monoclinic hafnium oxide, C at the O position complexed with Mg at the Hf position (CO–MgHf), charge +1, spin 1/2, on the O site with 3 Hf at a mean 2.08 Å, about C1 symmetry, nucleus: O with 4 Hf at 2.12 to 2.27 Å and 1 O at 2.42 Å, 2.47 Å from the atom with the most spin; HSE06 hybrid DFT; principal ¹⁷O hyperfine value (smallest in size): -6.65 MHz; principal ¹⁷O hyperfine value (middle in size): -6.86 MHz; principal ¹⁷O hyperfine value (largest in size): -15.6 MHz; core-polarization part of the isotropic ¹⁷O hyperfine coupling: 1.77 MHz
alpha-alumina, F at the O position complexed with Zn at the Al position (FO–ZnAl), charge -1, spin 1/2, about C1 symmetry, nucleus: O with 4 Al at 1.85 to 2.02 Å, 3.1 Å from the atom with the most spin; HSE06 hybrid DFT (remark: this charge is never the stable one); principal ¹⁷O hyperfine value (smallest in size): -107 MHz; principal ¹⁷O hyperfine value (middle in size): -107 MHz; principal ¹⁷O hyperfine value (largest in size): -126 MHz; core-polarization part of the isotropic ¹⁷O hyperfine coupling: 3.11 MHz